Computed values

Cu3Si (space group P63/mmc) by DFT (r2SCAN) -> reflection dip wavelength λ_dip 550 nm, dip reflectivity R_dip 30 %